First-principles data

HSE06 on r2SCAN geometries predicts that an Sr atom dissolved interstitially in amorphous Ta2O5 (net charge +2, mean of the cells) (remark: not checked against measurements; a learned potential made the glass; a lower path may be missing) has a barrier to diffuse 10 Å from its lowest-energy site of 3.03 eV.
DFT-HSE06 gives a N_O center in polar orthorhombic HfO2 in Pca2_1, no. 29 (O site with 4 Hf ligands, mean bond length 2.18 Å, net spin moment 0 μB when the charge is +5 and 1 μB when it is +4, metastable geometry at charge +4) (remark: it has rearranged away from the named sites; one charge is never the lowest (negative U); an unsure charge correction; a lower structure may be missing; such energies were too low in their lab check) a photon energy of vertical emission on electron capture at charge +5, if radiative of 0.90 eV, a vertical photoionisation energy for electron release from charge state +4 of 3.67 eV, a vertical emission energy for radiative hole capture at charge state +4 of 2.41 eV and a vertical photoionization energy for hole emission from charge state +5 of 5.19 eV.